DFT results

At the r2SCAN level, In2Pt3Sb (Cmcm, orthorhombic) shows a formation energy of -0.6 eV per atom. At the r2SCAN level, Ba2Ir7O18 (P-1) shows a 5p orbital population per Ba atom (occupied states) of 5.9, a mean energy of the filled barium 5p states measured from the Fermi level of -11.68 eV, a 5d orbital population per Ir atom (occupied states) of 6.6, a mean energy of the filled iridium 5d states measured from the Fermi level of -4.02 eV, a 2p orbital population per O atom (occupied states) of 4.9 and a mean energy of the filled oxygen 2p states measured from the Fermi level of -4.69 eV.